First-principles data

Calculations on bis(ethylcyclopentadienyl)ruthenium adsorbed on a full inhibitor layer of acetylacetone (enol) (bound by Hacac + OH* → C5H7O2* + H2O; 3.0 per nm²), less one molecule per cell, on hydroxylated monoclinic ZrO<sub>2</sub> (-111) surface with a bridging OH density of 4.5 nm⁻² (supercell area 1.33 nm², p<sub>gas</sub> = 10 Pa) with transition-state theory on ωB97M-V//r2SCAN+rVV10 (remark: not checked against measurements; the reference layer relaxed to a lower form; with estimated vibrations) yield a log10 θ<sub>eq</sub> of the intact molecule at 250 °C, neglecting reactions of -5.1.

Calculations on H<sub>i</sub>–Sr<sub>Hf</sub> in monoclinic hafnia (total spin moment of 1 μB in the +2 charge state and 0 μB in the +1 charge state, with a metastable structure in the +1 charge state) with HSE06 + one-dimensional multiphonon theory (remark: the host also self-traps holes; from an extrapolated curve; such values missed their lab check badly, and real capture can be far faster) yield a direct multiphonon-emission cross section for valence-band hole capture at 300 K, q = +1 of 1.1e-18 cm², a direct multiphonon-emission cross section for valence-band hole capture at 150 K, q = +1 of 1.2e-20 cm², a direct multiphonon-emission cross section for valence-band hole capture at 450 K, q = +1 of 9e-18 cm², a direct multiphonon rate coefficient for hole capture at T = 300 K into the defect with initial charge q = +1 of 7.3e-12 cm³/s and a thermal activation energy of σ<sub>p</sub> near 300 K, hole capture by the defect in charge state +1 of 0.15 eV.

With HSE06, we obtain for the point defect O<sub>i</sub> in α-germanium (at the measured lattice, charge 0, C1 but nearly C2 symmetry) an average distance between the defect O and its 2 neighbouring Ge atoms in a supercell of 64 lattice sites sampled at a single k-point of 1.763 Å.

Calculations on bilayer WSi<sub>2</sub>N<sub>4</sub> in the parallel AbBcBbA BcCaCcB configuration (site order: bottom to top, uppercase = anion) with r2SCAN+rVV10 yield a vertical separation between the closest atomic planes of neighboring layers of 2.994 Å, a rigid-layer shear (C) mode frequency of 15.6 cm^-1 and an interlayer breathing mode of rigid layers of 28.5 cm^-1.

Calculations on the reaction SiHCl2* → SiCl2* + H* on Si-terminated tetragonal WSi2(112) with rev-vdW-DF2 (remark: this method missed its lab check) yield an E<sub>TS</sub> − E<sub>IS</sub>, with the adsorbed reactant as initial state of 0.55 eV.

Calculations on a surface Co atom (bonded to 7 Si, and to S of the adsorbate; 0.6 Å below the adsorbate-free surface's top heavy atom) beside intact adsorbed SO2 on bare CoSi2(111), ending in a Si-Co-Si trilayer (coverage 0.91 per nm²) with PBEsol ΔSCF on r2SCAN+rVV10 geometries (remark: its lab check passed, but had no case like this; its calibration, in a metal, may not carry over) yield a Co 2p3/2 core-level binding energy (CLBE, Fermi-level reference, aligned to one measured peak) of 778.74 eV.

Calculations on Hf substituting for one Ir atom 2.2 Å beneath the stepped Ir(211) surface with BEEF-vdW on rescaled rev-vdW-DF2 geometries (remark: the same calculation in rev-vdW-DF2 missed its lab check on pure metals) yield an E<sub>sub</sub> (Hf replacing Ir, solid Hf and Ir as references) of -2.81 eV and an E<sub>segr</sub> from a like site at 4.6 Å depth to this site (negative if exothermic) of -0.58 eV.

With RPBE, we obtain for gold diffusion along the Σ5 (210)[001] symmetric tilt grain boundary in fcc copper (remark: the same calculation in r2SCAN missed its lab check) an E<sub>m</sub> of the substitutional Au–Cu vacancy pair along [001] of 0.81 eV, an E<sub>m</sub> of the substitutional Au–Cu vacancy pair along [1-20] of 0.81 eV, an E<sub>m</sub>^[001] (Au interstitial/interstitialcy) of 1.04 eV and an E<sub>m</sub>^[1-20] (Au interstitial/interstitialcy) of 1.22 eV.

With r2SCAN+rVV10, we obtain for the reaction Hf(OtBu)4 → Hf(OtBu)3* + OtBu* (Hf(OtBu)4 = tetrakis(tert-butoxo)hafnium) on clean W(110) (supercell area of 1.48 nm²) (remark: this method missed its lab check on barriers; crowded by its periodic images) an activation barrier from the adsorbed state of 0.48 eV and a saddle-point energy relative to the isolated reactants of -2.91 eV.

Calculations on hexagonal BaAu<sub>5</sub> (No. 191) (crystal structure from r2SCAN) with LAK yield a (ρ₀λ)_a, constant mean free path of 19.8 ×10⁻¹⁶ Ω m², a product of bulk resistivity and electron mean free path for current along c, with constant mean free path of 8.62 ×10⁻¹⁶ Ω m² and a product of bulk resistivity and electron mean free path ρ<sub>0λ</sub> (constant λ, conductivity averaged over directions) of 13.8 ×10⁻¹⁶ Ω m².

With HSE06 on r2SCAN geometries, we obtain for an O atom (bonded to 4 Zn; 3.39 Å from the defect) at an O vacancy (charge 0; the missing O was bonded to 1 In and 3 Zn; nearest metals Zn at 1.6 Å, In at 1.6 Å, Zn at 2.3 Å, Zn at 3.0 Å and Zn at 3.1 Å) in amorphous InGaZnO<sub>4</sub> with a low mass density of 4.75 g cm⁻³ (remark: such values missed their lab check; a learned potential made the glass; includes a lasting rearrangement of the glass) a ¹⁷O NMR quadrupolar coupling parameter C_Q of -2.26 MHz.

Calculations on the etch step (*Ge)(*Si)(*SiCl)SiCl → the surface without it + SiCl2(g) (SiCl2 leaving, with its neighbour's Cl; Ge in place of one of the site's Si neighbours) on silicon (100)-(2×1) with a single chlorine on each dimer atom (cell area 1.18 nm²) with r2SCAN+rVV10 (remark: this method missed its lab check on desorption; for the first to leave a perfect terrace) yield an energy of reaction with the products at infinite separation of 5.42 eV and a desorption energy of the volatile product of 0.60 eV.

With ωB97M-V//ωB97X-D3(BJ), we obtain for the exchange reaction GeCl<sub>4</sub>(g) + Zn(C<sub>2</sub>H<sub>5</sub>)<sub>2</sub>(g) → GeCl<sub>3</sub>CH<sub>2</sub>CH<sub>3</sub>(g) + Zn(C<sub>2</sub>H<sub>5</sub>)Cl(g) (remark: not checked against measurements) an enthalpy change of the reaction at 298 K of -125.0 kJ mol⁻¹, a Gibbs free energy of reaction at 100 °C and 1 bar of -128.6 kJ mol⁻¹, a Gibbs free energy of reaction at 200 °C and 1 bar of -129.5 kJ mol⁻¹, a Gibbs free energy of reaction at 300 °C and 1 bar of -130.3 kJ mol⁻¹ and a Gibbs free energy of reaction at 400 °C and 1 bar of -131.2 kJ mol⁻¹.

Calculations on ring opening of adsorbed cyclo[CCCCHCH] to CCHCHCC* on Ru(10-15) with optB88-vdW//rev-vdW-DF2 (remark: the same calculation in rev-vdW-DF2 missed its lab check) yield an E<sub>TS</sub> − E<sub>IS</sub>, with the adsorbed reactant as initial state of 0.18 eV.

With harmonic transition-state theory on RPBE//rev-vdW-DF2, we obtain for the loss of one I atom from adsorbed SiICH2CHCH2 to the Ni/Si-terminated NiSi(111) surface, leaving SiCH2CHCH2* and I* (remark: a pose that displaces a surface atom is lower; the saddle has no imaginary mode on a rigid slab; the surface itself rearranges) a log10(k<sub>rev</sub>/s⁻¹) at 300 °C, per site at unit coverages of 10.1.

Calculations on H_i in a-In-Ga-Zn-O (In:Ga:Zn = 4:2:3) (E<sub>F</sub> at the CBM, referenced to ½H<sub>2</sub>) with HISS (remark: a learned potential made the glass; not checked against measurements) yield a formation energy standard deviation among defect sites, charge +1 of 0.18 eV and a standard deviation of E<sub>form</sub> across sites for q = -1 (only the hydride included at q = -1) of 0.48 eV.